Calculated properties

one Sn atom adsorbed on θ-TaN(0001) with NH occupying every site of the next N layer, unreacted with the surface / PBEsol (remark: the same calculation in r2SCAN+rVV10 missed its lab check; the program warned about an electronic state; an idealized termination) / −E_ads, relative to the free atom (positive for stable adsorption): 2.82 eV
individual tin adatom on the surface of monolayer 1T-HfS2, unreacted with the surface / r²SCAN+rVV10 (remark: this method missed its lab check) / −E_ads, relative to the free atom (positive for stable adsorption): 1.99 eV
a single Pt adatom on hydroxylated monoclinic HfO2(-111), with 2.3 terminal OH and 2.3 bridging OH per nm², unreacted with the surface / rev-vdW-DF2 (remark: the same calculation in r2SCAN+rVV10 missed its lab check; the program warned about an electronic state) / −E_ads, relative to the free atom (positive for stable adsorption): 3.75 eV
a single Zn adatom on α-cristobalite SiO2(101) with 4.9 F per nm², unreacted with the surface / PBEsol (remark: the same calculation in r2SCAN+rVV10 missed its lab check) / −E_ads, relative to the free atom (positive for stable adsorption): 0.03 eV